DFT results

We ran r2SCAN on monoclinic PbSnAu2Ag2O4 (space group #5) and found that its calculated density is 9.559 g/cm³, its average distance from each atom to its closest neighbor is 2.096 Å, its lattice parameter a is 8.388 Å, its cell parameter along the b axis is 9.103 Å, its unit-cell edge length c is 6.051 Å and its conventional-cell β is 131.3 deg. We ran GFN1-xTB (tight binding) on tetragonal B7NP6 (space group #119) and found that its electron effective mass m* is 0.45 m_e.